First-principles data

Crystal; Symmetry; Theory; Hole effective mass mh* harmonically averaged over directions [m_e]
In3GaSe3S; P3m1; PBE+rVV10L; 0.138